Calculated properties

Calculations on Ag_3 cluster on the clean α-Al2O3(0001) surface (no reaction with the surface) with PBEsol (remark: the same calculation in r2SCAN+rVV10 missed its lab check; the flat form isn't level) yield an energy of the heaped or upright form less the flat-lying form of 0.13 eV.